[r²SCAN] Mg2La2Sb2O in I4/mmm: unit cell dimension a = 4.500 Å, lattice parameter c = 16.23 Å, crystal density = 5.921 g cm⁻³, avg. NN distance rNN = 2.603 Å, Sb–neighbour distance averaged over the 9 closest atoms = 3.173 Å
[PBEsol] InAl5N5As in P3m1, Sn substituting for In (Sn(In)), substitution level 1/4: unit cell dimension a = 3.266 Å, lattice parameter c = 16.66 Å, mean dopant–neighbour distance over the 4 closest atoms = 2.336 Å, atomic volume change ΔΩ/Ω0 = 0.232 %
[r²SCAN] Ta3B4 in Immm, Mo substituting for Ta (Mo(Ta)) (12-fold site), substitution level 1/15: unit cell dimension a = 3.131 Å, b lattice parameter = 3.283 Å, lattice parameter c = 13.99 Å, mean dopant–neighbour distance over the 12 closest atoms = 2.453 Å, atomic volume change ΔΩ/Ω0 = -0.339 %
[r²SCAN] La2Pt3NiAl4 in P-4m2: unit cell dimension a = 4.353 Å, lattice parameter c = 10.09 Å
[PBEsol] UOs3B2 in P6/mmm, Ir substituting for Os, 16.7% Ir: unit cell dimension a = 5.530 Å, lattice parameter c = 2.938 Å, mean dopant–neighbour distance over the 4 closest atoms = 2.176 Å, atomic volume change ΔΩ/Ω0 = 0.135 %
[PBEsol] ZrIrAs in P-62m: unit cell dimension a = 6.559 Å, lattice parameter c = 3.960 Å, crystal density = 12.10 g cm⁻³, avg. NN distance rNN = 2.575 Å, minimum nearest-neighbour distance = 2.492 Å
[PBEsol] Fe2NiB2 in Immm: unit cell dimension a = 3.022 Å, b lattice parameter = 4.358 Å, lattice parameter c = 6.394 Å, crystal density = 7.573 g cm⁻³, avg. NN distance rNN = 1.957 Å, Fe–neighbour distance averaged over the 4 closest atoms = 2.150 Å
[r²SCAN] ZrCuAl in Imma: unit cell dimension a = 5.114 Å, b lattice parameter = 5.244 Å, lattice parameter c = 7.238 Å
[r²SCAN] Zr2MoFe3 in R-3m, Y substituting for Zr (Y(Zr)), substitution level 1/12: unit cell dimension a = 5.107 Å, lattice parameter c = 12.59 Å, mean dopant–neighbour distance over the 16 closest atoms = 3.060 Å, atomic volume change ΔΩ/Ω0 = 0.762 %
[r²SCAN] Tl2In2ZrTe4 in P-1: unit cell dimension a = 4.316 Å, b lattice parameter = 7.642 Å, lattice parameter c = 9.907 Å, crystal density = 6.783 g cm⁻³, avg. NN distance rNN = 3.028 Å, Tl–neighbour distance averaged over the 4 closest atoms = 3.340 Å
[r²SCAN] RuAl2 in I4/mmm, Hg substituting for Al (Hg(Al)), substitution level 1/18: unit cell dimension a = 3.130 Å, lattice parameter c = 8.561 Å, mean dopant–neighbour distance over the 14 closest atoms = 2.854 Å, atomic volume change ΔΩ/Ω0 = 1.895 %
[r²SCAN+D3(BJ)] ZrMo3S5Te3 in P3m1, Se substituting for S (Se(S)) (site 4 of 5), substitution level 1/20: unit cell dimension a = 3.349 Å, lattice parameter c = 26.26 Å, mean dopant–neighbour distance over the 3 closest atoms = 2.608 Å, atomic volume change ΔΩ/Ω0 = 0.381 %
[r²SCAN] VB3 in R-3m: unit cell dimension a = 2.934 Å, lattice parameter c = 24.96 Å, crystal density = 4.463 g cm⁻³, avg. NN distance rNN = 1.819 Å, minimum nearest-neighbour distance = 1.694 Å
[r²SCAN] MgV2O4 in I4_1/amd, Pt substituting for vanadium (Pt(V)), substitution level 1/8: unit cell dimension a = 5.933 Å, lattice parameter c = 8.536 Å, mean dopant–neighbour distance over the 6 closest atoms = 2.042 Å, atomic volume change ΔΩ/Ω0 = 2.070 %
[HSE06] RbCl3 in P-1, S substituting for Cl (S(Cl)) (site 2 of 3), substitution level 1/18: unit cell dimension a = 6.240 Å, b lattice parameter = 7.118 Å, lattice parameter c = 8.699 Å, mean dopant–neighbour distance over the 2 closest atoms = 2.258 Å, atomic volume change ΔΩ/Ω0 = 0.162 %
[r²SCAN] VCr7 in Cmmm: unit cell dimension a = 5.688 Å, b lattice parameter = 5.690 Å, lattice parameter c = 5.691 Å, crystal density = 7.481 g cm⁻³, avg. NN distance rNN = 2.459 Å, V–neighbour distance averaged over the 8 closest atoms = 2.472 Å
[r²SCAN] roquesite (copper indium sulfide), Br substituting for S (Br(S)), substitution level 1/16: unit cell dimension a = 5.565 Å, lattice parameter c = 11.27 Å, mean dopant–neighbour distance over the 4 closest atoms = 2.819 Å, atomic volume change ΔΩ/Ω0 = 2.879 %
[r²SCAN] Ni2AlGe3 in C2221: unit cell dimension a = 5.656 Å, b lattice parameter = 10.73 Å, lattice parameter c = 5.661 Å, crystal density = 7.000 g cm⁻³, avg. NN distance rNN = 2.449 Å, Ge–neighbour distance averaged over the 4 closest atoms = 2.470 Å
[PBEsol] Fe2NiGa in I4/mmm, Hg substituting for Ga, 1 in 9: unit cell dimension a = 3.493 Å, lattice parameter c = 7.570 Å, mean dopant–neighbour distance over the 12 closest atoms = 2.597 Å, atomic volume change ΔΩ/Ω0 = 1.857 %
[r²SCAN] TaVO5 in Pnma, Bi substituting for vanadium (Bi(V)), substitution level 1/4: unit cell dimension a = 11.91 Å, b lattice parameter = 5.519 Å, lattice parameter c = 6.972 Å, mean dopant–neighbour distance over the 4 closest atoms = 1.972 Å, atomic volume change ΔΩ/Ω0 = -0.498 %
[r²SCAN] Ta2Nb4C3N3 in P-3m1, O substituting for N (O(N)) (next to 6 Ta), substitution level 1/12: unit cell dimension a = 3.150 Å, lattice parameter c = 15.47 Å, mean dopant–neighbour distance over the 6 closest atoms = 2.382 Å, atomic volume change ΔΩ/Ω0 = 0.287 %
[r²SCAN] NiRhF6 in R-3, Mg substituting for Ni (Mg(Ni)), substitution level 1/4: unit cell dimension a = 4.932 Å, lattice parameter c = 13.49 Å, mean dopant–neighbour distance over the 6 closest atoms = 1.976 Å, atomic volume change ΔΩ/Ω0 = 0.795 %
[r²SCAN] BaAgInP2 in C2/m: unit cell dimension a = 13.32 Å, b lattice parameter = 4.334 Å, lattice parameter c = 9.336 Å
[r²SCAN] LaCo in R-3m, Ni substituting for Co (Ni(Co)), substitution level 1/14: unit cell dimension a = 3.999 Å, lattice parameter c = 22.29 Å, mean dopant–neighbour distance over the 3 closest atoms = 2.353 Å, atomic volume change ΔΩ/Ω0 = 0.170 %
[r²SCAN] MgAg5Bi2Se8 in I-4m2, well-separated dopants: unit cell dimension a = 8.642 Å, lattice parameter c = 24.45 Å, shortest Mg–Mg distance = 7.486 Å
[PBEsol] fcc plutonium dihydride, Zr substituting for Pu (Zr(Pu)), substitution level 1/8 (remark: not the ground state): unit cell dimension a = 5.179 Å, mean dopant–neighbour distance over the 8 closest atoms = 2.089 Å, atomic volume change ΔΩ/Ω0 = -3.774 %
[r²SCAN] MgYAl4 in P-3m1: unit cell dimension a = 5.513 Å, lattice parameter c = 8.764 Å, crystal density = 3.184 g cm⁻³, avg. NN distance rNN = 2.844 Å, minimum nearest-neighbour distance = 2.685 Å [expt.: MgYAl4 (MgZn2 type, P63/mmc): density = 3.48 g/cm³ (X-ray density, X-ray diffraction)]
[r²SCAN] Co4NiAl5 in P4/mmm: unit cell dimension a = 2.818 Å, lattice parameter c = 14.31 Å, crystal density = 6.276 g cm⁻³, avg. NN distance rNN = 2.450 Å, minimum nearest-neighbour distance = 2.444 Å
[r²SCAN] CdZn4O5 in I-4: unit cell dimension a = 7.352 Å, lattice parameter c = 4.685 Å, crystal density = 5.954 g cm⁻³, avg. NN distance rNN = 1.998 Å, Zn–neighbour distance averaged over the 4 closest atoms = 1.979 Å
[r²SCAN] SrMg8Ir4 in I4/mmm: unit cell dimension a = 9.208 Å, lattice parameter c = 5.719 Å
[r²SCAN] BiInNi2O6 in R3: unit cell dimension a = 5.314 Å, lattice parameter c = 13.25 Å
[r²SCAN] ReOF2, Bi substituting for Re (Bi(Re)) in a sheet, substitution level 1/8: unit cell dimension a = 3.727 Å, b lattice parameter = 5.433 Å, thickness t measured between outermost atomic centres = 5.815 Å, mean dopant–neighbour distance over the 4 closest atoms = 2.178 Å, per-atom area change ΔA/A0 = -0.387 %